At the binary-encounter-Bethe (BEB) theory on Hartree-Fock orbitals with an ωB97M-V threshold level, gaseous P(NH2)3 (name: triaminophosphine) (remark: not checked against measurements) shows an electron-impact ionization rate constant (Maxwellian EEDF, T$_e$ = 2 eV) of 4.6e-16 m³/s, an electron-impact ionization rate constant (Maxwellian EEDF, T$_e$ = 3 eV) of 3e-15 m³/s, an electron-impact ionization rate constant (Maxwellian EEDF, T$_e$ = 5 eV) of 1.7e-14 m³/s and an electron-impact ionization rate constant (Maxwellian EEDF, T$_e$ = 10 eV) of 7.8e-14 m³/s.
At the HSE06 level, P substituting for O in corundum (Al$_2$O$_3$) (q = -1) shows a minimum principal value of the onsite force-constant tensor Φ$_{ii}$ of the phosphorus atom of 13.7 eV/Å², an on-site force constant of P along the intermediate principal axis of 33.9 eV/Å² and an on-site force constant of P along the stiffest direction of 46.4 eV/Å².
According to HSE06, an intralayer Se interstitial in free-standing monolayer GaSe (remark: the defect holds the carrier little better than the perfect sheet does; such values missed their lab check) has a (2+/+) CTL above the VBM of -0.16 eV, a (2+/+) CTL below the CBM of 3.01 eV, a Fermi-level position of the +2/+1 charge-state transition, with the vacuum level as zero of -6.48 eV, a (+/0) CTL above the VBM of -0.12 eV, a (+/0) CTL below the CBM of 2.96 eV and a Fermi-level position of the +1/0 charge-state transition, with the vacuum level as zero of -6.43 eV.
According to HSE06, a Cu interstitial in rhombohedral YOF (remark: a lower state may be missing; the carriers may be the host's own; a charge may not be stable; this method missed its lab check) has a q$_{max}$ (stable charge states) of 3 e.
At the harmonic transition-state theory on r2SCAN+rVV10//rev-vdW-DF2 level, the surface reaction CCHCC(C)O_ads → CCHC_ads + CCO_ads over Ir(211) (remark: the same calculation in rev-vdW-DF2 missed its lab check on barriers) shows a 200 °C forward rate constant, log10(k/s⁻¹) of 3.6, a 300 °C forward rate constant, log10(k/s⁻¹) of 5.4, a 400 °C forward rate constant, log10(k/s⁻¹) of 6.6 and a lg(k$_{rev}$/s⁻¹) at 300 °C, site-normalised, unit coverages of 0.8.
At the r2SCAN+rVV10 level, polar orthorhombic HfO$_2$ (space group 29) with cation-site Sc at 6.25% and compensating O vacancies on 1.56% of the O sublattice ((001) film, -2% epitaxial strain, one Hf$_{30}$Sc$_2$O$_{63}$ SQS supercell) (remark: not checked against measurements) shows a calculated E$_{gap}$ (counting any defect levels) of 3.9 eV.
At the rev-vdW-DF2 level, the reaction cyclo[C(CH2CH3)(Si)CHCHCHCH]* → (EtCp)* + Si* on Si-terminated IrSi(011) (axes b < a < c) shows a C-Si bond length in the transition state (breaking bond) of 2.78 Å, a magnitude of the imaginary vibrational wavenumber at the saddle point, slab kept rigid of 138 cm⁻¹, a net adsorbate charge at the transition state from Bader analysis of -0.10 e and a zero-point energy contribution to the forward activation barrier of -0.05 eV.
According to scalar-relativistic r2SCAN, a free pair of neutral rubidium and cesium atoms (lowest-energy spin-unrestricted solution found) (remark: spin-contaminated, so the true ground state's may differ) has a N$_α$ − N$_β$ at R = 0.6 Å of 0.00, a N$_α$ − N$_β$ at R = 1.1 Å of 0.00, a N$_α$ − N$_β$ at R = 1.3 Å of 0.00 and a N$_α$ − N$_β$ at R = 1.4 Å of 2.
At the rev-vdW-DF2 level, solid Zr(C9H20N3)2Cl2 (C9H20N3 has SMILES CCN=C([N-]C(C)(C)C)N(C)C) (ordered representation of a disordered molecular crystal, in space group P21/c, primitive cell containing 4 formula units) shows a mass per unit volume of 1.381 g cm⁻³ and a length of the crystallographic unique axis of 12.037 Å.
At the LAK on r2SCAN geometries level, an O atom (bonded to 2 In and 1 Ga; 2.29 Å from the defect) at an O vacancy holding two H (charge +2; as one H on metal and a hydroxyl; the missing O was bonded to 2 In and 2 Zn; nearest metals In at 2.0 Å, Zn at 2.2 Å, In at 2.4 Å, Zn at 2.7 Å and Zn at 3.1 Å) in amorphous In-Ga-Zn oxide (In:Ga:Zn = 3:1:1) (remark: such values missed their lab check; a learned potential made the glass; the sign means little, as η is near 1) shows a ¹⁷O NMR quadrupolar coupling parameter C_Q of -1.92 MHz.
According to HSE06, the C self-interstitial adjacent to the C self-interstitial in 4H-SiC (4H polytype, charge +1, spin 1/2, about Cs symmetry, nucleus: Si with 5 C at 1.78 to 2.06 Å and 2 Si at 2.64 Å, 1.78 Å from the atom with the most spin) has a ∫(ρ↑ − ρ↓) dV over the atom's Voronoi cell of 0.063 electrons, a PAW-sphere s spin population of the atom of 0.007 electrons, a l = 1 component of the spin population in the atom's PAW sphere of 0.035 electrons and a N$_d$↑ − N$_d$↓ in the atom's PAW sphere of 0.027 electrons.
At the HSE06 level, wurtzite GaN with Er on 25% of the cation sites (stress-free, one quasi-random Ga36Er12N48 cell, single domain) (remark: not checked against measurements) shows an e33 piezoelectric coefficient of 1.53 C m⁻², an e31 piezoelectric coefficient of -0.57 C m⁻², an e15 piezoelectric coefficient of -0.30 C m⁻² and an e31,f of -1.26 C m⁻².